Simulation summary

HfAu2 (I4/mmm), under 3 GPa / r2SCAN+SOC / calculated band gap 0.00 eV
NbCu2 (Immm) / HSE / calculated band gap 0.00 eV
HfZr3N4 (C2/m), ε_[100] = -1.5%, uniaxial / GGA-PBEsol / calculated band gap 0.00 eV
Sr2ZrAu3Sb4 (P-4m2), in the Sr2ZrPd3Sb4 lattice / DFT-LDA / electronic density of states near the Fermi level (within about 0.2 eV) 0.466 states/eV per atom